Ta₂VRu₅ intermetallic (space group Pbam) / PET-OMat-S (machine-learned potential) / volume: 15 Å³/atom
rock-salt ScN (space group Fm-3m), Re substituting for Sc, 6.25% Re / hybrid DFT (HSE06) / density of states within about 0.4 eV of the Fermi level: 0.064 states/eV per atom / spin polarisation near the Fermi level: -92.95 % / net spin moment of the cell: 2 μB / largest spin moment on one atom: 1.306 μB
CaAuBi₂ intermetallic (space group P4/nmm), (100)-oriented surface, film thickness 11.7 Å / r2SCAN+SOC / work function: 3.9 eV
LaAuZn₂In intermetallic (space group I-4m2) / hybrid DFT (HSE06) / density of states within about 0.2 eV of the Fermi level: 0.546 states/eV per atom
ZrO₂ (zirconia) (space group C2/m), v(Zr)× center (site 2 of 2), 36-atom supercell / hybrid DFT (HSE06) / mean outward shift of the defect site's first shell of neighbours: 0.182 Å / largest shift of a host atom: 0.281 Å
BeZnSn2As4 (space group I-4), (100) surface, 14.3 Å film / DFT (r2SCAN) / surface energy: 0.9 J/m2
Bi3Sb2Te2 (space group C2/m), (110) surface, 8.5 Å film / DFT-PBEsol / surface energy: 0.4 J/m2
Ba₂CaUO₆ (barium calcium uranium oxide) (space group P2₁/c), (010)-oriented surface, film thickness 9.1 Å / hybrid DFT (HSE06) / computed band gap: 3.4 eV